Q: What does r2SCAN+rVV10 give for La$_6$ZnSb$_2$ (lanthanum zinc antimonide) in P$\bar{6}$2m?
A: The stiffness matrix element C$_{11}$ is 73.0 GPa, the stiffness matrix element C$_{12}$ is 33.0 GPa, the stiffness matrix element C$_{13}$ is 33.4 GPa, the stiffness matrix element C$_{33}$ is 74.0 GPa and the stiffness matrix element C$_{44}$ is 29.6 GPa.

Task: estimate the r²SCAN result for BaLu$_2$Si$_3$O$_{10}$ in P2$_1$/m.
Answer: stiffness matrix element C$_{44}$ 35.5 GPa, stiffness matrix element C$_{55}$ 60.7 GPa, stiffness matrix element C$_{66}$ 62.9 GPa, stiffness matrix element C$_{15}$ -15.0 GPa, stiffness matrix element C$_{25}$ 9.0 GPa and stiffness matrix element C$_{35}$ -27.0 GPa

Q: What does r²SCAN give for Ba4AuO in P21/m?
A: The stiffness matrix element C$_{46}$ is 3.1 GPa.

Q: What does r²SCAN give for ordered Ba$_{0.5}$Sr$_{0.5}$RuO$_4$ in R$\bar{3}$?
A: The stiffness matrix element C$_{11}$ is 66.6 GPa, the stiffness matrix element C$_{12}$ is 42.4 GPa, the stiffness matrix element C$_{13}$ is 37.1 GPa, the stiffness matrix element C$_{33}$ is 47.2 GPa, the stiffness matrix element C$_{44}$ is 29.3 GPa and the stiffness matrix element C$_{14}$ is 10.5 GPa.

Q: What does r2SCAN+rVV10 give for K$_2$SrThS$_4$ (potassium strontium thorium sulfide) in P2/m?
A: The stiffness matrix element C$_{44}$ is 25.5 GPa, the stiffness matrix element C$_{55}$ is 23.4 GPa, the stiffness matrix element C$_{66}$ is 29.4 GPa, the stiffness matrix element C$_{15}$ is -6.4 GPa, the stiffness matrix element C$_{25}$ is 8.1 GPa and the stiffness matrix element C$_{35}$ is -0.7 GPa.

Task: estimate the r²SCAN result for the Mg-Zr-Pd compound MgZr$_4$Pd$_5$ in P4/mmm.
Answer: stiffness matrix element C$_{11}$ 123 GPa, stiffness matrix element C$_{12}$ 120 GPa, stiffness matrix element C$_{13}$ 123 GPa, stiffness matrix element C$_{33}$ 168 GPa, stiffness matrix element C$_{44}$ 35.2 GPa and stiffness matrix element C$_{66}$ 43.8 GPa

Q: What does r²SCAN give for barium trimolybdate in P2$_1$/c?
A: The stiffness matrix element C$_{46}$ is -2.3 GPa.

Task: estimate the r2SCAN+U result for MgCrSF$_5$ in P1.
Answer: stiffness matrix element C$_{44}$ 7.3 GPa, stiffness matrix element C$_{55}$ 9.3 GPa, stiffness matrix element C$_{66}$ 5.6 GPa, stiffness matrix element C$_{14}$ 1.2 GPa, stiffness matrix element C$_{15}$ -6.4 GPa and stiffness matrix element C$_{16}$ -0.3 GPa